In experiments on unstrained In0.5Ga0.5P (CuPt-ordered, R3m), the band gap is 1.8 eV (298 K, spontaneously ordered sample, approximate value). We ran HSE06 on CuPt-ordered In₀.₅Ga₀.₅P (space group R3m, #160) (+3% biaxial strain in the (10-10) plane, other dimensions held) and found that its calculated band gap is 1.07 eV.

We ran PBEsol on Sn3Si7 (space group I-4m2) and found that its volume per atom is 23.8 Å³ per atom.

We ran r2SCAN on ordered Hg₀.₅Cd₀.₂₅Zn₀.₂₅Te (space group I-4, #82) and found that its formation energy per atom is -0.38 eV atom⁻¹.

When CuFeSe₂ (space group P-4m2, #115) is calculated with rVV10 (remark: not the ground state), the calculated band gap is 0.00 eV.

When double perovskite Ba₂MgTeO₆ is calculated with PBEsol, the volume per atom is 13.3 Å³ per atom.

We ran PET-OMat-S (machine-learned potential) on NbCo₂B₂ (space group I4/mmm, #139) and found that its lowest zone-centre optic mode frequency (negative when imaginary) is 175.3 cm-1.

When Hf₃ZrCN₃ (space group Pmm2, #25) is calculated with PET-OMAD-S (machine-learned potential), the lowest zone-centre optic mode frequency (negative when imaginary) is 109.5 cm-1.

We ran TM on CdBe₃S₃Se (space group Pmm2, #25) (-1.5% uniaxial strain along [100]) and found that its volume per atom is 17.1 Å³ per atom.